First-principles data

DFT (r2SCAN) run on NiRhH [P3m1] finished: ΔH_f = 0.07 eV per atom